4H-SiC(000-1) with one H on each top C atom, after adsorbing 1.0 O per nm², 0.98 nm² supercell by r2SCAN+rVV10 (remark: a rebuilt layer, which a real surface needn't reach; from a provisional projection; on the hexagonally stacked one of this polytype's two terraces) => initial mean ICOHP of intact Si–C backbonds, surface Si later bonded to 1 added O -7.16 eV, ⟨ICOHP⟩ of intact Si–C backbonds, after modification, surface Si with 1 added O -7.65 eV